Calculated properties

- LaNpAu4Ge4 [Cmmm]: r²SCAN (remark: doubtful: the cell and its end members may not have kept one structure) mixing energy relative to NpAu2Ge2 and LaAu2Ge2 in the I4/mmm structure 263.5 meV per atom